First-principles data

We ran DFT-LDA on FeSe (P4/nmm) (remark: doubtful) and found that its density of states within about 0.2 eV of the Fermi level is 0.695 states/eV per atom and its mean Fermi velocity is 2.682 10⁵ m/s. When SnGeO₄ (I4₁md) (biaxial ε_∥ = +3%, (001) plane) is calculated with revPBE+D3 (remark: doubtful: the gap is so narrow that the bands may be inverted), the hole mass (harmonic mean over directions) is 1.546 m_e. When Pb₄Sb₂S₅Te₂ (R3̄m) (uniaxial [11̄00] strain of -2.4%, laterally clamped) is calculated with r²SCAN+rVV10, the calculated smallest direct gap is 0.373 eV. When In₅AlAs₆ (Cm) (under uniaxial strain of -1.5% in the [100] direction) is calculated with r2SCAN meta-GGA, the volume is 27.3 Å³ per atom.